Crystal  Symmetry  Functional  Result  observed
ordered Sr₀.₅Ca₀.₅F₂  P4/mmm  r2SCAN meta-GGA  phonon cut-off frequency ν_max 433 1/cm; highest LO phonon frequency at Γ 433 1/cm; mean phonon frequency 235 1/cm; equivalent Debye temperature for the first phonon frequency moment 450 K; largest gap in the phonon spectrum 0 1/cm; vibrational energy at 0 K 43.7 meV atom⁻¹  Sr0.5Ca0.5F2 (alloy, Fm-3m): Debye temperature = 346 K (diffraction, X-ray Debye-Waller factor)
Sr₂OsH₆  Fm-3m  r2SCAN meta-GGA  phonon cut-off frequency ν_max 1909 1/cm; mean phonon frequency 760 1/cm; equivalent Debye temperature for the first phonon frequency moment 1459 K; largest gap in the phonon spectrum 720 1/cm; vibrational energy at 0 K 141.4 meV atom⁻¹; mass-specific isochoric heat capacity at 298 K 0.301 J/(g K)  -